Simulation summary

BaCaHgBi2 (space group Cmc21) by DFT-PBEsol -> formation enthalpy -0.76 eV per atom
TaSn$_{2}$SSe$_{5}$ (space group P3m1), Sb$_\text{Sn}$ center (next to 6 Se), 1 in 8 by HSE06+D3(BJ) (remark: doubtful: it includes the strain energy of another functional's geometry) -> substitution energy 1.10 eV
Ca$_{3}$IrSn$_{3}$(110) surface (space group C2/m), 8.4 Å film by hybrid DFT (HSE06) -> work function φ 2.46 eV
AgMnSe2 (space group R3m) by PET-OMat-S (machine-learned potential) (remark: not the ground state) -> mean atomic volume 22.1 A^3/atom
SiSbSe$_{3}$ (space group R$\bar{3}$), 2D sheet, 2 layers by rVV10 -> computed E$_{g}$^dir 0.905 eV
Au$_{2}$Ag$_{8}$In(001) surface (space group C2/m), 12.5 Å film by AM05 (remark: doubtful: it includes the strain energy of another functional's geometry) -> surface energy σ 1.38 J/m2
CuAlSTe(010) surface (space group Cc), 15.9 Å film by r2SCAN+D3(BJ)+SOC -> electron affinity χ 3.83 eV
Fe$_{6}$BSi$_{2}$ (space group P$\bar{6}$2m) by DFT (r2SCAN) -> density of electronic states g(E) within roughly 0.4 eV on either side of the Fermi level 0.419 states/eV per atom, spin polarization ratio near the Fermi energy -55.67 %, maximum zone-centre phonon frequency ω$_{max}$ of the modelled cell 611.1 cm⁻¹, maximum spin magnetic moment on a single atom 2.496 μ_B, element-resolved orbital moment for the most magnetic element 0.043 μ_B